C9H14O5 (P21)
functional: r²SCAN+rVV10
distance to the next valence band: 0.00 eV

C6H3ClN2O4 (P2_12_12_1)
functional: r²SCAN+rVV10
distance to the next valence band: 0.00 eV

CaAl2SiO6 (P2/c)
functional: r²SCAN
distance to the next valence band: 0.04 eV

Ca6N3IF2 (P-3m1)
functional: r²SCAN
distance to the next valence band: 0.00 eV

Li4GeSiO6 (C2)
functional: r²SCAN
distance to the next valence band: 0.09 eV

MgZn2As2 (P-3m1)
functional: r²SCAN
distance to the next valence band: 0.00 eV

Na3Sr3SbAs2 (P-62m)
functional: r²SCAN+rVV10
distance to the next valence band: 0.15 eV

LiBaCl3 (Pm-3m)
functional: r²SCAN
distance to the next valence band: 0.00 eV

CsRb2CdCl5 (I4/mcm)
functional: r²SCAN+rVV10
distance to the next valence band: 0.00 eV

YMgGaS4 (Imma)
functional: r²SCAN
distance to the next valence band: 0.00 eV

Rb2HgBrCl3 (Immm)
functional: r²SCAN+rVV10
distance to the next valence band: 0.46 eV

AcPSe (I4mm)
functional: r²SCAN+rVV10
distance to the next valence band: 1.08 eV

CsInCl2F2 (P4/mmm)
functional: r²SCAN+rVV10
distance to the next valence band: 0.00 eV

Li2Ba2CeSe5 (C2/m)
functional: r²SCAN+rVV10
distance to the next valence band: 0.02 eV

CsLi2Br3 (Pbcn)
functional: r²SCAN+rVV10
distance to the next valence band: 0.00 eV

Rb2Cd2SeS2 (C2/m)
functional: r²SCAN+rVV10
distance to the next valence band: 0.72 eV